Computed values

crystal	case	functional	remark	Zn 2p XPS binding energy shift vs. the mean over Zn atoms in the defect-free film [eV]
reduced-density amorphous InGaZnO4 (ρ = 4.75 g cm⁻³)	Zn atom (neighbours O at 1.82, 2.00, 2.02 and 2.04 Å; nearest metal In at 2.77 Å), non-defective cell, melt-quench realization 5	LAK ΔSCF on r2SCAN geometries	not checked against measurements; a learned potential made the glass	0.07